First-principles data

Pb₃STe₂ in P3̄m1 | DFT-PBEsol | formation energy -0.4 eV per atom
Ba₃SrF₈ (barium strontium fluoride) in Pm3̄m | DFT-PBEsol | formation energy -3.9 eV per atom
AlBN₂ in P4̄m2 | DFT-PBEsol | formation energy -1.1 eV per atom
NiCuAl intermetallic in P3m1 | DFT (r2SCAN) | formation energy -0.1 eV per atom
K2Li2TeS in Imma | PET-OMAD-S (machine-learned potential) | formation energy -1.1 eV per atom
In₄SbP₃ in P4̄3m | SCAN | formation energy -0.2 eV per atom
TiTaCo₆ intermetallic in P6̄m2 | SevenNet-l3i5 (machine-learned potential) | formation energy -0.3 eV per atom
HfMoN₂ (hafnium molybdenum nitride) in P6̄m2 | DFT-PBEsol | formation energy -1.1 eV per atom
TaMo₂CN₂ in P3m1 | DFT (r2SCAN) | formation energy -0.6 eV per atom
TaNbC2 in P4/mmm | PET-OMAD-S (machine-learned potential) | formation energy -0.7 eV per atom
Hf₃TiH₈ (hafnium titanium hydride) in I4/mmm | DFT-PBEsol | formation energy -0.6 eV per atom
HfZrSiN₃ in I4mm | DFT-PBEsol | formation energy -1.2 eV per atom
NiSn₂ intermetallic in P3̄m1 | MACE-MPA-0 (machine-learned potential) | formation energy 0.0 eV per atom
Rb₂SiF₆ in Fm3̄m | optB86b-vdW (remark: doubtful: it includes the strain energy of another functional's geometry) | formation energy -3.3 eV per atom [lab value: formation enthalpy = -2838 kJ/mol (single crystal, 298 K)]
BaZn intermetallic in Pm3̄m | r2SCAN+SOC | formation energy -0.2 eV per atom
defect chalcopyrite CdIn₂Se₄ | rSCAN (remark: doubtful: it includes the strain energy of another functional's geometry) | formation energy -0.7 eV per atom